Calculated properties

Q: What does r2SCAN+D3(BJ)-ATM give for rocksalt ScN?
A: The calculated E$_{gap}$ is 0.3 eV.
Experiment gives ScN (Fm-3m) a band gap of 0.9 eV.

Q: What does HISS give for Pd$_2$AuIn$_4$ (#12) (sheared by +4.5% between the [010] and [001] axes)?
A: The calculated E$_{gap}$ is 0.0 eV.

Task: estimate the r2SCAN+D3(BJ) result for InGeS3 (C2/m) (-3% biaxial strain in the (001) plane).
Answer: calculated E$_{gap}$ 1.5 eV

Task: estimate the HISS result for RbCl2 (C2/m) (on the lattice of CsCl2).
Answer: calculated E$_{gap}$ 5.2 eV